rutile VO2 by rev-vdW-DF2 (remark: has imaginary modes; open d shells are described poorly without a U) -> energy difference E(Pbca) − E(this phase) 0.020 eV/atom, energy difference E(P21/c) − E(this phase) 0.000 eV/atom